Computed values

dehydrated amorphous SiO2 surface exposing strained silicon atoms and bearing 1.4 free OH groups per square nanometer, surface Si atom (bonded to 3 O, and to O of the adsorbate; 1.0 Å below the adsorbate-free surface's top heavy atom) beside adsorbed atomic O, at a coverage of 0.69/nm² / r²SCAN ΔSCF on r²SCAN+rVV10 geometries (remark: its lab check passed, but had no case like this; one small patch, and a learned potential made the glass; the surface is metastable, as it has a lower form; a bond of the surface opens) / Si 2p3/2 core-electron binding energy (CEBE) from the adsorbate-free substrate's vacuum level on a scale anchored to one measured line 109.01 eV / EB(Si 2p3/2) − EB(substrate Si 2p3/2) 0.20 eV / initial-state part of BE(Si 2p3/2) − BE(substrate Si 2p3/2) 0.12 eV / relaxation contribution to the Si 2p3/2 chemical shift with respect to the substrate peak 0.08 eV
Zr-substituted Ruddlesden-Popper Sr2TiO4 (2 Zr on Ti sites per 4 f.u.), lowest-energy config. found, stress = 0, SG P21/c / DFT-PBEsol (remark: not checked against measurements) / lowest Γ-point optical phonon frequency (28-atom cell, no LO-TO splitting) 65 cm-1 / max. optical phonon freq. at Γ (28-atom cell, no NAC) 801 cm-1
gas-phase reaction BH2I → BH + HI / ωB97M-V//PBE0-D3(BJ) (remark: not checked against measurements; the saddle lies below the separated products) / one-step enthalpy of the transition state relative to the reactants at 298 K 402.6 kJ/mol / Δ‡G (one step, 298 K, 1 bar) 394 kJ/mol / Δ‡G (one step, 500 K, 1 bar) 388 kJ/mol / Δ‡G (one step, 700 K, 1 bar) 382 kJ/mol
bare tungsten(110), HfCl4 adsorbed on a full inhibitor layer of acetylacetone (enol) (bound by Hacac → C5H7O2* + ½ H2; 2.7 per nm²), supercell area 1.48 nm², p_gas = 10 Pa / transition-state theory on r²SCAN+rVV10 (remark: not checked against measurements; with estimated vibrations) / log10 of the equilibrium fractional coverage by the intact molecule at 250 °C, ignoring reactions -9.5
Al_Hf–V_O complex at the 180° (010) domain wall in orthorhombic Pca2_1 HfO2, no sign change of the tetragonal X2⁻ mode, polar layers in register, net charge +1, defect at fractional positions (0, 0, 0) and (-0.25, -0.25, 0.25) of the nonpolar parent, O site with CN = 3, wall area 53 Å² per defect, wall migration by the shift-inside path (O stays in its cation tetrahedron) / LDA on r²SCAN+rVV10 geometries (remark: not checked against measurements) / domain-wall propagation barrier in the absence of the defect, at equal wall area 0.191 eV
a-InGaZnO4, In atom (bonded to 6 O; 3.64 Å from the defect) at an O vacancy (charge +2; the missing O was bonded to 2 In and 1 Zn; nearest metals In at 1.9 Å, In at 2.3 Å, Zn at 2.4 Å, Ga at 3.4 Å and Ga at 3.5 Å) / HSE06 on r²SCAN geometries (remark: such values missed their lab check, which had only other elements; a learned potential made the glass; includes a lasting rearrangement of the glass) / ¹¹⁵In quadrupole coupling C_Q (eQV_zz/h) -347 MHz
gaseous RhI(CO)3⁻, doublet, anion of: tricarbonyliodorhodium / ωB97X-D3(BJ) / maximum C-Rh-I angle 146 degrees
monoclinic HfO2 in P21/c, vanadium (V, which isn't a vacancy) on Hf's site, net spin 1 μB at charge +2 and 0 μB at charge +1 / DFT (r2SCAN) (remark: the same atoms are lower as another defect; one charge would lose its carrier to a band; such values missed their lab check) / ħω_eff, charge state q = +2, along the +2/+1 configuration coordinate 22 meV / ΔE_rel at q = +1, initial geometry q = +2 1.02 eV / mean number of phonons emitted (Huang–Rhys factor) on relaxing in charge state +1 from the charge +2 geometry 32 / ħω_eff, charge state q = +1, along the +2/+1 configuration coordinate 26 meV / 0 K emission peak width (FWHM) for capture of a CBM electron by the +2 charge state 0.49 eV
copper dialuminide in I4/mcm, freestanding (110) thin film (t = 0.99 nm), 9-atomic-layer slab with two Al-terminated surfaces, each cleaved 1.35 Å above the underlying Al layer / PBEsol on rescaled r²SCAN geometries / N(EF) 0.387 states/(eV atom)
hydrogenated a-SiCN containing 39 atom % H (Si36N22C28H54 supercell), reaction Si-CH3 + NH3 → Si-NH2 + CH4 of one molecule with one Si-CH3 bond, for one representative 1.87 Å Si–C bond, attacked Si coordinated by 1 N and 3 C, leaving C by 3 H and 1 Si, at 105°, 113° and 116° to the breaking bond / r²SCAN+rVV10 (remark: this method missed its lab check on reaction energies; the glass is a bond-switching model) / E(reacted glass) + E(gas-phase by-product) − E(pristine glass) − E(gas-phase reactant) -0.81 eV
Al2O3 (amorphous), reaction Al-O + HBr → Al-Br + H-O of one molecule with one Al-O bond, transition state for attack at the Al of one AlO4 unit, on a typical 1.74 Å bond whose leaving O is shared by 3 Al at 114° and 116° to it / r²SCAN+rVV10 (remark: a learned potential made the glass; other bonds change too; the highest of 2 saddles; the attacked bond doesn't fully break; a higher saddle may lie on the way; the search may have missed a lower form) / Bader charge on the attacked Al atom 2.48 e / Bader charge on the leaving O atom -1.66 e / Bader charge on the Br atom of the molecule -0.46 e / QTAIM charge of the transferred H atom 0.33 e
the reaction AlO* → Al* + O* on Ru(0001) / optB88-vdW//rev-vdW-DF2 (remark: the same calculation in rev-vdW-DF2 missed its lab check) / activation energy from the adsorbed reactant 0.39 eV
bimolecular gas-phase addition step Si2H6 + WO2Cl2 → WO(SiH3O)(SiH3)Cl2 / transition-state theory with Eckart tunneling on ωB97M-V//ωB97X-D3(BJ) (remark: not checked against measurements; may be far slower at low pressure) / log10 P_rxn (per collision, T = 100 °C, high-pressure limit) -21.7 / log10 P_rxn (per collision, T = 200 °C, high-pressure limit) -18.3 / log10 P_rxn (per collision, T = 300 °C, high-pressure limit) -16.1 / log10 P_rxn (per collision, T = 400 °C, high-pressure limit) -14.5
4H-SiC in P63mc, P on Si's site next to interstitial H, on the quasi-cubic site of Si, net spin 0 μB at charge +2 and 1 μB at charge +1, in a metastable form at charge +1 / DFT (r2SCAN) (remark: one charge is never the lowest (negative U); it has rearranged away from the named sites; the pair isn't bound at some charges; from an extrapolated curve; such values missed their lab check) / ΔE_rel at q = +1, initial geometry q = +2 0.98 eV
PbPdCa in Pnma, r²SCAN geometry, b < a < c setting / HSE06 + Boltzmann transport with a constant mean free path (remark: the same calculation in r2SCAN missed its lab check) / ordinary Hall coefficient for B ∥ a and ωcτ ≪ 1 at 295 K (RH < 0 for electrons) 0.201 ×10⁻¹⁰ m³/C / low-field ordinary Hall constant at 295 K for a field applied along the b direction (positive if hole-like) -3.17 ×10⁻¹⁰ m³/C / low-field ordinary Hall coeff. (295 K, B ∥ c, n-type negative) -4.34 ×10⁻¹⁰ m³/C / directionally averaged low-field Hall coefficient R0 at T = 295 K -2.44 ×10⁻¹⁰ m³/C
Ge vacancy near the interface of pseudomorphic Si0.5Ge0.5 on Si(001), 0.7 Å deep in Si0.5Ge0.5 from interface 1, site coordinated by 1 Ge and 3 Si / HISS (remark: one site in one model; shallow levels aren't counted; a nearby site is lower; a lower state of another sort isn't counted; includes a wider rearrangement of the stack) / stable defect charge at EF − EV = 0, with EV that of Si0.5Ge0.5 0.00 e / stable defect charge state at EF = EC of Si0.5Ge0.5 -2 e
amorphous In-Ga-Zn oxide (In:Ga:Zn = 10:1:1), O atom (bonded to 4 In; 2.96 Å from the defect) at an O vacancy holding two H (charge 0; as two H on metals; the missing O was bonded to 4 In; nearest metals In at 2.1 Å, In at 2.2 Å, In at 2.3 Å, In at 2.3 Å and In at 3.4 Å) / DFT (r2SCAN) (remark: not checked against measurements; a learned potential made the glass; with the core hole its sign may differ) / O 1s binding energy shift in the initial-state approximation, relative to the O mean in the pristine film 0.25 eV / initial-state O 1s core-level binding energy shift relative to the same atom in the defect-free structure -0.01 eV
amorphous indium gallium zinc oxide with an atomic ratio of In:Ga:Zn = 4:1:1, Zn atom (bonded to 5 O; to 6 O without the defect; 2.55 Å from the defect) at an O vacancy holding one H (charge -1; as H on metal; the missing O was bonded to 4 In; nearest metals Ga at 1.7 Å, In at 1.7 Å, In at 1.8 Å, In at 3.2 Å and Zn at 3.6 Å) / HSE06 on r²SCAN geometries (remark: such values missed their lab check; a learned potential made the glass; it may ionize in a larger cell; metals trap two of the electrons, and in HSE06 such forms are almost never as stable as charge +1) / ⁶⁷Zn quadrupolar coupling constant C_Q 17.9 MHz
TiSi2 in Fddd, interstitial P, P takes a site of Si and pushes that atom out, under 1 bar each of PH3 and H2, if no compound forms / RPBE on rescaled r²SCAN geometries (remark: not checked against measurements; a lower, broken-up form of the interstitial isn't counted) / base-10 logarithm of the solid solubility of phosphorus at 100 °C in atoms per matrix atom -30.5 / base-10 logarithm of the solid solubility of phosphorus at 400 °C in atoms per matrix atom -16.2 / base-10 logarithm of the solid solubility of phosphorus at 800 °C in atoms per matrix atom -9.5
free-standing (100) film of 5 cation layers cut from body-centred tetragonal (P42/mnm) ZnO, indexed with a = 5.5 Å, b = 5.5 Å, c = 3.3 Å, no adsorbates / r²SCAN+rVV10 (remark: not checked against measurements) / average metal–oxygen bond distance for surface O bonded to 3 cations 1.88 Å / average Bader charge of surface O_3c -1.23 e / average metal–oxygen bond distance for surface O bonded to 4 cations 1.97 Å / average Bader charge of surface O_4c -1.26 e
gaseous CF3OCH2 / ωB97M-V//ωB97X-D3(BJ) (remark: not checked against measurements) / adiabatic EA (anion rearranges during geometry optimization) 2.20 eV
one Ga atom on defect-free freestanding single-layer 1T-SnS2 / r²SCAN+rVV10 (remark: not checked against measurements; a trap on the path costs more to leave) / penetration barrier through the sheet from the landing site 3.00 eV
single Li atom on freestanding 1T-HfS2 monolayer with one S vacancy in the top S layer, at the transition state for crossing the sheet / r²SCAN+rVV10 / height above the mid-plane of the sheet -0.15 Å / Bader partial charge of lithium 0.84 e / local magnetic moment on the Li atom from Hirshfeld partitioning 0.00 Bohr magnetons / net spin moment 1 Bohr magnetons / minimum Li–S separation 2.27 Å / minimum Li–Hf separation 2.60 Å
fluorinated (111) surface of cubic bixbyite In2O3, 3.4 F atoms/nm², reaction In* + 3 F* + Sn(acac)2(g) → In vacancy + InF2(acac)(g) + SnF(acac)(g) at a top In atom (originally bonded to 3 O and 3 F), 1.78 nm^2 surface supercell / ωB97M-V//r²SCAN+rVV10 (remark: r2SCAN+rVV10 missed its lab check on which materials etch) / ΔE_rxn per atom removed (overall reaction) 5.53 eV
the aqueous cleavage of the Si-O bond of Si(OSiH3)2F-OSiH3 (a cluster model of SiO2) by HCl, 3 further explicit waters, etchant at 1 mol/L, its parts already together, a second alternative to the lowest path found, associative path / ωB97M-V/C-PCM//B3LYP-D4 (remark: this method missed its lab check) / maximum Gibbs energy rise from the reactants or any minimum to a later transition state at 25 °C 94.3 kJ/mol
Ta solutes at the coherent Σ3 (112) twin, tilt axis [1-10], in bcc Mo, solute in place of Mo, solute density per area 2.74 nm⁻² / DFT (r2SCAN) (remark: the solute's site lies off the boundary plane) / nearest-neighbour Ta–Mo spacing (minimum) 2.76 Å / Bader-analysis charge state of the tantalum solute (negative = electrons gained) 0.60 e / GB expansion along the plane normal, referenced to the clean GB 0.03 Å
gaseous Cu(iPr-amd), iPr-amd: N,N'-diisopropylacetamidinate / PBE0-D3(BJ) / shortest Cu–N(ligand) distance from the central Cu 1.995 Å / longest Cu-N bond length from the central atom to a ligand 2.003 Å / intrinsic atomic orbital charge of the central Cu atom 0.60 e / q_Bader of the central Cu 0.56 e
the reaction CCHCHCCHO* → CCHCHC* + HCO* on Ir(111) / harmonic transition-state theory on r²SCAN+rVV10//rev-vdW-DF2 (remark: the same calculation in rev-vdW-DF2 missed its lab check on barriers) / log10 k_fwd (s⁻¹) at 200 °C 6.8 / log10 k_fwd (s⁻¹) at 300 °C 7.9 / log10 k_fwd (s⁻¹) at 400 °C 8.7 / log10 of the backward rate constant in site⁻¹ s⁻¹ at 300 °C and unit coverages 3.5
gas-phase bond cleavage in FeI2⁻ yielding FeI + I⁻ / ωB97M-V//ωB97X-D3(BJ) (remark: not checked against measurements; a ground state's spin is unsure) / D(0 K) 3.01 eV
Sb_Ni in δ-Ni2Si(100) (Ni-terminated, 4.4 Å below the surface), unit cell with b < a < c / RPBE on rescaled rev-vdW-DF2 geometries (remark: the same calculation in rev-vdW-DF2 missed its lab check on pure metals; the clean slab may be magnetic; run without spin, though it may be magnetic) / substitutional formation energy E_f (μ_Sb from gaseous SbH3 minus 3/2 H2, μ_Ni from ferromagnetic solid Ni) 2.59 eV
ferroelectric LiTaO3 in R3c, interstitial Mg / r²SCAN with HSE06 band edges (remark: a lower state may be missing; a further charge may be stable) / lowest charge state that is stable 0.00 e
O vacancy near the amorphous Al2O3/amorphous InGaZn4O7 interface, distance to interface 1 = 5.0 Å, in a-InGaZn4O7, neighbors 1 × Ga, 3 × Zn, EF − E_VBM(a-InGaZn4O7) = 0, μ from the O2 molecule / DFT (r2SCAN) (remark: one site in one model; includes a wider rearrangement of the stack; not checked against measurements) / formation energy of the +1 charge state 2.67 eV / formation energy of the 0 charge state 3.01 eV